{"compound": "SrLaMg2Ru", "space_group": "No. 123", "method": "r2SCAN", "400–700 nm absorption cross section per volume of a sphere in water in the small-particle limit [μm²/μm³]": 25, "700–1350 nm absorption cross section per volume of a sphere in water in the small-particle limit [μm²/μm³]": 11}
{"compound": "Yb2Fe3Si5", "space_group": "No. 128", "method": "r2SCAN", "calculated energy gap [eV]": 0.00}
{"compound": "Cs2AgBiBr6 double perovskite", "method": "r2SCAN+rVV10", "V/N [Å^3/atom]": 35.5}
{"compound": "SrCa2Pd6PtB2", "space_group": "No. 166", "method": "r2SCAN", "imaginary dielectric function ε2 (interband only) at 0.5 eV": 50, "imaginary dielectric function ε2 (interband only) at 0.75 eV": 53, "imaginary dielectric function ε2 (interband only) at 1 eV": 38, "imaginary dielectric function ε2 (interband only) at 1.25 eV": 44, "imaginary dielectric function ε2 (interband only) at 1.5 eV": 25, "imaginary dielectric function ε2 (interband only) at 2 eV": 17}
{"compound": "Yb2CdPb", "space_group": "No. 225", "method": "r2SCAN", "imaginary dielectric function ε2 (interband only) at 3 eV": 11, "imaginary dielectric function ε2 (interband only) at 5 eV": 3.4}
{"compound": "Cs2HgZn3F12", "space_group": "No. 12", "method": "r2SCAN", "EFG Vzz (Cs) [×10²¹ V/m²]": -1.18, "EFG asymmetry (Cs)": 0.83, "unsigned quadrupole coupling constant (QCC) of Cs [MHz]": 0.098, "Cs NQR frequency ν_NQR (highest line) [MHz]": 0.019}
{"compound": "Zr5Ga2C3", "space_group": "R-3m", "method": "r2SCAN", "Drude plasma frequency [eV]": 3.68, "Fermi-surface rms average of vF [×10⁵ m/s]": 5.67, "bulk resistivity × electron mean free path [×10⁻¹⁶ Ω m²]": 21.1, "minimum plasma frequency [eV]": 1.60, "maximum plasma frequency [eV]": 4.36, "ρ × λ (best axis) [×10⁻¹⁶ Ω m²]": 15.2}
{"compound": "MgAg2Au2Ga", "space_group": "No. 26", "method": "r2SCAN", "unsigned quadrupole coupling constant (QCC) of Ga [MHz]": 34.9, "Ga NQR frequency ν_NQR (highest line) [MHz]": 17.8}
{"compound": "Y4CuS2", "space_group": "No. 63", "method": "r2SCAN", "first-neighbor distance r(Y–S) [Å]": 2.72, "first-neighbor distance r(Y–Cu) [Å]": 2.85}
{"compound": "Pd5Ag5Au2", "space_group": "No. 12", "method": "r2SCAN", "CIELAB lightness": 80, "CIELAB a*": 1, "CIELAB yellow-blue coordinate b*": 5, "CIELAB chroma": 5}
{"compound": "C36H34CoN2O6", "space_group": "No. 2", "method": "r2SCAN+rVV10", "ΔHf [eV/atom]": -0.18}
{"compound": "Pd8Bi2As", "space_group": "No. 12", "method": "r2SCAN", "Drude plasma frequency [eV]": 4.04, "Fermi-surface rms average of vF [×10⁵ m/s]": 4.86, "bulk resistivity × electron mean free path [×10⁻¹⁶ Ω m²]": 15.6, "minimum plasma frequency [eV]": 3.12, "maximum plasma frequency [eV]": 4.46, "ρ × λ (best axis) [×10⁻¹⁶ Ω m²]": 12.7}
{"compound": "NaLi2AlF6", "space_group": "R3", "method": "r2SCAN", "DOS effective mass md* of the conduction band [m0]": 0.63, "conduction band effective density of states Nc at 300 K [cm⁻³]": 1.3e+19, "energy difference between the first and second conduction bands [eV]": 4.25, "effective hole mass [m0]": 30, "DOS effective mass m*_DOS (holes) [m0]": 42, "effective DOS Nv (T = 300 K) [cm⁻³]": 6.7e+21}
{"compound": "Cu2V2O7", "space_group": "C2/m", "method": "r2SCAN+U", "unsigned quadrupole coupling constant (QCC) of V [MHz]": 6.27, "V NQR frequency ν_NQR (highest line) [MHz]": 1.34}
{"compound": "Fe2RhPd", "space_group": "No. 123", "method": "r2SCAN", "EFG Vzz (Fe) [×10²¹ V/m²]": 2.19, "EFG asymmetry (Fe)": 0.02, "EFG Vzz (Rh) [×10²¹ V/m²]": 1.16, "EFG asymmetry (Rh)": 0.00, "EFG Vzz (Pd) [×10²¹ V/m²]": 2.73, "EFG asymmetry (Pd)": 0.00}
{"compound": "TbTeI", "space_group": "No. 59", "method": "HSE06", "remark": "4f levels left out", "calculated energy gap [eV]": 2.00}